DFT results

- ThRh2 [P63/mmc]: r²SCAN resistivity at 300 K with current parallel to a 43 μΩ-cm, ρ (I ∥ c) at 300 K 74 μΩ-cm
- Sc3PtAl3Ge2 [P-62m]: PBEsol + spin-orbit coupling resistivity at 300 K with current parallel to a 47 μΩ-cm, ρ (I ∥ c) at 300 K 72 μΩ-cm
- La3Ga4Cl [I4/mcm]: r²SCAN resistivity at 300 K with current parallel to a 55 μΩ-cm, ρ (I ∥ c) at 300 K 46 μΩ-cm
- GdTe3 (gadolinium tritelluride) [Cmcm]: GGA-PBEsol resistivity at 300 K with current parallel to a 9.0 μΩ-cm, 300 K resistivity in the b direction 980 μΩ-cm, ρ (I ∥ c) at 300 K 9.0 μΩ-cm
- β-tungsten diphosphide: r²SCAN resistivity at 300 K with current parallel to a 34 μΩ-cm, 300 K resistivity in the b direction 47 μΩ-cm, ρ (I ∥ c) at 300 K 26 μΩ-cm
- WC-type VN [P-6m2]: r²SCAN resistivity at 300 K with current parallel to a 19 μΩ-cm, ρ (I ∥ c) at 300 K 21 μΩ-cm [observed: VN (cubic (A1), Fm-3m): resistivity = 86 μΩ cm; VN (fcc, Fm-3m): resistivity = 85 μΩ cm]
- Pd5TlP [P4/mmm]: r²SCAN resistivity at 300 K with current parallel to a 17 μΩ-cm, ρ (I ∥ c) at 300 K 10 μΩ-cm
- Hf3Te2 [I4/mmm]: PBEsol + spin-orbit coupling resistivity at 300 K with current parallel to a 49 μΩ-cm, ρ (I ∥ c) at 300 K 170 μΩ-cm
- Zr5SiSb3 [P63/mcm]: PBEsol + spin-orbit coupling resistivity at 300 K with current parallel to a 73 μΩ-cm, ρ (I ∥ c) at 300 K 40 μΩ-cm
- ordered Hf0.25Ti0.75N [Cmmm]: r²SCAN resistivity at 300 K with current parallel to a 24 μΩ-cm, 300 K resistivity in the b direction 22 μΩ-cm, ρ (I ∥ c) at 300 K 22 μΩ-cm
- Cu8Si [I4/mmm]: r²SCAN resistivity at 300 K with current parallel to a 5.4 μΩ-cm, ρ (I ∥ c) at 300 K 4.2 μΩ-cm
- TbNiAl2 [Cmcm]: r²SCAN resistivity at 300 K with current parallel to a 14 μΩ-cm, 300 K resistivity in the b direction 28 μΩ-cm, ρ (I ∥ c) at 300 K 32 μΩ-cm
- dhcp copper: r²SCAN resistivity at 300 K with current parallel to a 2.0 μΩ-cm, ρ (I ∥ c) at 300 K 1.9 μΩ-cm [observed: Cu (Fm-3m): resistivity = 1.67 μΩ cm (pure copper); Cu (fcc, Fm-3m): resistivity = 1.67 μΩ cm (293 K)]
- L10 MnPd: GGA-PBEsol resistivity at 300 K with current parallel to a 12 μΩ-cm, ρ (I ∥ c) at 300 K 14 μΩ-cm
- hcp cobalt [P63/mmc]: GGA-PBEsol resistivity at 300 K with current parallel to a 2.4 μΩ-cm, ρ (I ∥ c) at 300 K 3.1 μΩ-cm [observed: resistivity = 5.5 μΩ cm (hexagonal, in the basal plane, 298 K), resistivity = 10.3 μΩ cm (hexagonal, along c, 298 K)]
- YSc4Pd5 [P4/mmm]: r²SCAN resistivity at 300 K with current parallel to a 11 μΩ-cm, ρ (I ∥ c) at 300 K 34 μΩ-cm
- LaGa2Al2 [I4/mmm]: r²SCAN resistivity at 300 K with current parallel to a 25 μΩ-cm, ρ (I ∥ c) at 300 K 16 μΩ-cm
- Nb10Si6C [P-31m]: r²SCAN resistivity at 300 K with current parallel to a 47 μΩ-cm, ρ (I ∥ c) at 300 K 46 μΩ-cm
- Zr3Rh4 [R-3]: r²SCAN resistivity at 300 K with current parallel to a 140 μΩ-cm, ρ (I ∥ c) at 300 K 120 μΩ-cm
- Pt5AgSi [P4/mmm]: r²SCAN resistivity at 300 K with current parallel to a 13 μΩ-cm, ρ (I ∥ c) at 300 K 15 μΩ-cm
- Ta2N [P-31m]: r²SCAN resistivity at 300 K with current parallel to a 41 μΩ-cm, ρ (I ∥ c) at 300 K 19 μΩ-cm [observed: Ta2N (hexagonal, P63/mmc): resistivity = 263 μΩ cm; Ta2N (phase not stated): resistivity = 263 μΩ cm (293 K)]
- Pt2Sn3 [P63/mmc]: r²SCAN resistivity at 300 K with current parallel to a 12 μΩ-cm, ρ (I ∥ c) at 300 K 30 μΩ-cm
- GdNiAl4 [Cmcm]: GGA-PBEsol resistivity at 300 K with current parallel to a 14 μΩ-cm, 300 K resistivity in the b direction 46 μΩ-cm, ρ (I ∥ c) at 300 K 21 μΩ-cm
- HoCuGe [P63mc]: r²SCAN resistivity at 300 K with current parallel to a 27 μΩ-cm, ρ (I ∥ c) at 300 K 87 μΩ-cm
- Zr2N [P42/mnm]: r²SCAN resistivity at 300 K with current parallel to a 44 μΩ-cm, ρ (I ∥ c) at 300 K 16 μΩ-cm
- Fe5Ni4 [I4/mmm]: GGA-PBEsol resistivity at 300 K with current parallel to a 3.1 μΩ-cm, ρ (I ∥ c) at 300 K 3.0 μΩ-cm
- ScHfB4 [P6/mmm]: PBEsol + spin-orbit coupling resistivity at 300 K with current parallel to a 6.6 μΩ-cm, ρ (I ∥ c) at 300 K 7.6 μΩ-cm
- Co5Al [Cmmm]: GGA-PBEsol resistivity at 300 K with current parallel to a 8.8 μΩ-cm, 300 K resistivity in the b direction 14 μΩ-cm, ρ (I ∥ c) at 300 K 8.9 μΩ-cm
- TaMoC [P4/nmm]: PBEsol + spin-orbit coupling resistivity at 300 K with current parallel to a 27 μΩ-cm, ρ (I ∥ c) at 300 K 33 μΩ-cm
- Ba3Sc2Cr2As2O5 [I4/mmm]: GGA-PBEsol resistivity at 300 K with current parallel to a 190 μΩ-cm, ρ (I ∥ c) at 300 K 22000 μΩ-cm
- MgIn [P4/mmm]: r²SCAN resistivity at 300 K with current parallel to a 5.1 μΩ-cm, ρ (I ∥ c) at 300 K 6.2 μΩ-cm
- YTaB4 [P6/mmm]: PBEsol + spin-orbit coupling resistivity at 300 K with current parallel to a 7.1 μΩ-cm, ρ (I ∥ c) at 300 K 14 μΩ-cm